Ti$_{3}$AlN$_{4}$ in Pm$\bar{3}$m | hybrid DFT (HSE06) | density of states within about 0.4 eV of the Fermi energy: 0.273 states/eV per atom
W5MoN6 in P3m1 | DFT-LDA | density of states within about 0.4 eV of the Fermi energy: 0.650 states/eV per atom
ordered LaRu$_{2}$Si$_{0.5}$Ge$_{1.5}$N in Amm2 | DFT (r2SCAN) | density of states within about 0.4 eV of the Fermi energy: 0.436 states/eV per atom | maximum zone-centre phonon frequency ω$_{max}$ of the modelled cell: 874.4 cm⁻¹
In$_{6}$Bi$_{3}$Pt in Cm | DFT (PBEsol) | density of states within about 0.4 eV of the Fermi energy: 0.447 states/eV per atom | maximum zone-centre phonon frequency ω$_{max}$ of the modelled cell: 153.8 cm⁻¹
Sr2Ru4Ge2AsP in Amm2 | r2SCAN+SOC | density of states within about 0.4 eV of the Fermi energy: 0.444 states/eV per atom | formation energy referenced to the I4mm phases of SrRu$_{2}$GeP and SrRu$_{2}$GeAs: -1.387 meV per atom
ordered Sc$_{2}$Hf$_{0.5}$Ti$_{0.5}$Co$_{3}$ in I4/mmm | DFT (r2SCAN) (remark: doubtful) | density of states within about 0.4 eV of the Fermi energy: 0.385 states/eV per atom | spin polarisation near the Fermi level: 41.66 % | largest single-site spin moment (m$_{max}$): 1.180 μ_B
Ta$_{9}$Sn$_{2}$Pb in C2/m, under biaxial strain of -3.6% in the (100) plane | vdW-DF-C09 | density of states within about 0.4 eV of the Fermi energy: 0.956 states/eV per atom | strain energy: 24.51 meV per atom | average in-plane stress (tensile positive): -2.941 GPa
Sc6AlSnC2 in Fm-3m | rSCAN | density of states within about 0.4 eV of the Fermi energy: 0.332 states/eV per atom